First-principles data

SOGGA predicts that TaVNi6 (Pmm2, no. 25) ((010) in-plane biaxial strain of +3.6%, no out-of-plane cell relaxation) has an electronic DOS in a window of about ±0.2 eV centered on the Fermi energy of 0.792 states/eV per atom, a total energy per atom referenced to zero strain of 47.19 meV/atom and an average in-plane normal stress (+ tensile, − compressive) of 17.15 GPa.
HSE06 predicts that Hf3ZrAs4O2 (Amm2) has an electronic DOS in a window of about ±0.2 eV centered on the Fermi energy of 0.092 states/eV per atom.
r2SCAN-L gives BaCrSe3 (Pm-3m) (on the lattice of BaMoSe3) an electronic DOS in a window of about ±0.2 eV centered on the Fermi energy of 0.788 states/eV per atom, a spin polarisation near the Fermi level of 41.74 % and a largest local magnetic moment (spin contribution) of 2.885 μ_B.
PBEsol predicts that TiCu2Al (P63/mmc, no. 194) (under biaxial strain of +1.5% in the (0001) plane) has an electronic DOS in a window of about ±0.2 eV centered on the Fermi energy of 0.431 states/eV per atom, a total energy per atom referenced to zero strain of 5.547 meV/atom and an average in-plane normal stress (+ tensile, − compressive) of 4.567 GPa.
PBEsol gives Rb2NbCl6 (Fm-3m, no. 225) an electronic DOS in a window of about ±0.2 eV centered on the Fermi energy of 1.064 states/eV per atom, a G_Hill of 7.47 GPa, a VRH-averaged elastic modulus E of 19.04 GPa, a C11 of 21.06 GPa, a C12 of 10.54 GPa and a C44 of 9.45 GPa.
r2SCAN+SOC predicts that VNi (P4/mmm, no. 123) has an electronic DOS in a window of about ±0.2 eV centered on the Fermi energy of 0.878 states/eV per atom.
PBEsol predicts that Cd2Sn2STe3 (P4/mmm) has an electronic DOS in a window of about ±0.2 eV centered on the Fermi energy of 0.230 states/eV per atom, a G_Hill of 22.91 GPa, a VRH-averaged elastic modulus E of 60.35 GPa, a C11 of 92.64 GPa, a C12 of 54.18 GPa and a C13 of 24.88 GPa.
HSE12s gives Re2CrMn3 (R-3m, no. 166) an electronic DOS in a window of about ±0.2 eV centered on the Fermi energy of 0.521 states/eV per atom.
AM05 gives Y3NiAg2 (P4/mmm, no. 123) an electronic DOS in a window of about ±0.2 eV centered on the Fermi energy of 0.794 states/eV per atom.
PBEsol gives TiV2Ta3Ge3 (Amm2, no. 38) (shear strain of +4.5% between the [001] and [100] directions) an electronic DOS in a window of about ±0.2 eV centered on the Fermi energy of 0.893 states/eV per atom, a spin polarisation near the Fermi level of 17.19 %, a largest local magnetic moment (spin contribution) of 0.767 μ_B, a total energy per atom referenced to zero strain of 12.11 meV/atom and a shear stress component of 5.540 GPa.
PBEsol predicts that RuPt2Ni2Al5 (P4mm) has an electronic DOS in a window of about ±0.2 eV centered on the Fermi energy of 0.376 states/eV per atom.
r2SCAN predicts that LaCoGe6 (P4/mmm, no. 123) (remark: doubtful) has an electronic DOS in a window of about ±0.2 eV centered on the Fermi energy of 0.540 states/eV per atom.
optB88-vdW predicts that TaNbPd6 (P-6m2) (+2% biaxial strain in the (11-20) plane) has an electronic DOS in a window of about ±0.2 eV centered on the Fermi energy of 0.514 states/eV per atom.
PBEsol gives Ta3WB3 (R3m, no. 160) (at 6 GPa) an electronic DOS in a window of about ±0.2 eV centered on the Fermi energy of 0.416 states/eV per atom.
revTPSS predicts that δ-Pd2Al3 (P-3m1, no. 164) (shear strain of +3.38% between the [0001] and [11-20] directions) has an electronic DOS in a window of about ±0.2 eV centered on the Fermi energy of 0.240 states/eV per atom.
MS-PBEl predicts that TiIr2B4 (Immm, no. 71) (lattice parameters set to TiCo2B4 values) has an electronic DOS in a window of about ±0.2 eV centered on the Fermi energy of 0.384 states/eV per atom.
r2SCAN predicts that DyRu2Si2 (I4/mmm, no. 139) has an electronic DOS in a window of about ±0.2 eV centered on the Fermi energy of 1.301 states/eV per atom, a spin polarisation near the Fermi level of -63.36 % and a largest local magnetic moment (spin contribution) of 4.623 μ_B. In experiments on DyRu2Si2 (I4/mmm), the ordered moment is 9.33 μB (for Dy).
MS-PBEl predicts that Rh2Pt5 (C2/m, no. 12) (-1% [100] uniaxial strain) has an electronic DOS in a window of about ±0.2 eV centered on the Fermi energy of 1.754 states/eV per atom.
M06-SX predicts that TaRh (P21/m, no. 11) has an electronic DOS in a window of about ±0.2 eV centered on the Fermi energy of 0.407 states/eV per atom and a Fermi-surface average of vF of 7.429 10⁵ m/s.
HSE06 gives TiIn7 (Fm-3m, no. 225) an electronic DOS in a window of about ±0.2 eV centered on the Fermi energy of 0.615 states/eV per atom, a C11 of 75.43 GPa and a C12 of 47.05 GPa.
PBEsol predicts that KVF2Cl2 (P4/mmm, no. 123) has an electronic DOS in a window of about ±0.2 eV centered on the Fermi energy of 0.511 states/eV per atom, a spin polarisation near the Fermi level of 100 % and a largest local magnetic moment (spin contribution) of 1.473 μ_B.
r2SCAN predicts that Fe4IrPdGe2 (P-4m2, no. 115) has an electronic DOS in a window of about ±0.2 eV centered on the Fermi energy of 0.428 states/eV per atom, a spin polarisation near the Fermi level of -3.81 % and a largest local magnetic moment (spin contribution) of 2.866 μ_B.
PBEsol gives Pt2ZnSn4 (R-3m, no. 166) an electronic DOS in a window of about ±0.2 eV centered on the Fermi energy of 0.353 states/eV per atom.
PBEsol+D3(BJ) gives Cu7Ag (P-6m2, no. 187) (under biaxial strain of +1.5% in the (10-10) plane) an electronic DOS in a window of about ±0.2 eV centered on the Fermi energy of 0.346 states/eV per atom.